Simulation summary

HSEsol gives a (010) slab of Al1 Ca1 Ni1 (thickness ≈ 8 Å, indices referred to the ordered cell, Pd substituted for the outermost Ni) a work function φ of 3.08 eV.
DFT (r2SCAN) predicts that the Co2 Ge2 Pd1(1 0 1) surface (P4/mbm, no. 127) (8.8 Å thick layer) (remark: doubtful) has a work function φ of 4.62 eV.
DFT-PBEsol gives the Al3 Pd1 Ta2(10-10) surface (P6_3/mmc, no. 194) (4.5 Å thick layer) a work function φ of 4.34 eV.
r2SCAN+D4 predicts that the B2 C1 U1(0 0 1) surface (Pmma, no. 51) (12.2 Å thick layer) has a work function φ of 4.45 eV.
DFT-PBEsol predicts that the Co1 Sc2 Si2(0 1 0) surface (C2/m, no. 12) (7.8 Å thick layer) has a work function φ of 4.13 eV.
r2SCAN+D3(BJ) predicts that a sheet of NbWSSe3 (Pmn21) (2 layers) (remark: doubtful) has a work function φ of 5.67 eV.
hybrid DFT (HSE06) gives the (10-10) surface of Sc2Fe3Si (P63/mmc) (4.2 Å film) a work function φ of 3.06 eV.
DFT (r2SCAN) gives the (100) surface of RuPdO4 (Cmmm) (9.5 Å film) a work function φ of 6.57 eV.
hybrid DFT (HSE06) predicts that the Al2 Ba3 Ge1 Si1(1 0 0) surface (Imm2, no. 44) (10.7 Å thick layer) has a work function φ of 3.00 eV.
DFT (r2SCAN) predicts that the Ge1 La4 Sb1(0 0 1) surface (P2_1/m, no. 11) (8.6 Å thick layer) has a work function φ of 3.49 eV.
DFT (r2SCAN) predicts that the Au4 Ba1 Pd2(1 0 0) surface (I4/mmm, no. 139) (10.5 Å thick layer) has a work function φ of 4.42 eV.
optB88-vdW predicts that the Cu3 Ir1 Rh3(0001) surface (P6_3/m, no. 176) (6.5 Å thick layer) has a work function φ of 5.32 eV.